Calculated properties

Calculations on C/O/Be co-doped hBN (C on B sites (0,0), (1,0), (1,1) and N sites (0,-1), (0,0), (1,1), O on N site (2,1), Be on B site (1,-1)) at a strain of (+3, −1)% with r²SCAN Berry phase and orbital centroids yield a Δμ of 3.45 D.